| Crystal | System | Theory | Remark | Spin population summed over all C atoms [electrons] | Spin population summed over all Si atoms [electrons] | Spin population summed over all Ti atoms [electrons] |
|---|---|---|---|---|---|---|
| 4H-SiC | point defect Tiᵢ, 4H structure, spin-1 center with net charge 0 and roughly Cs symmetry | r2SCAN on HSE06 geometries | the ground state is unsure | 0.53 | 0.50 | 0.97 |